Computed values

| Formula | System | Functional | Remark | Segregation energy at the most stable site, relative to a substitutional site in bulk Cu (negative = favorable segregation) [eV] |
|---|---|---|---|---|
| Ca-doped Cu Σ5 (310)[001] symmetric tilt grain boundary (fcc) | one impurity atom per 0.81 nm² | DFT-PBEsol | the same calculation in r2SCAN missed its lab check | -2.05 |